Formula & Symmetry & System & Functional & Length of the most stretched Ge–Te bond at 4.4% mean linear strain [Å] & Length of the most stretched Ge–Te bond at 5% mean linear strain [Å] & Length of the most stretched Ge–Te bond at 6% mean linear strain [Å] \\
\hline
GeTe & R3m & polar rhombohedral structure, in hydrostatic tension & r2SCAN meta-GGA & 3.649 & 3.706 & 3.814 \\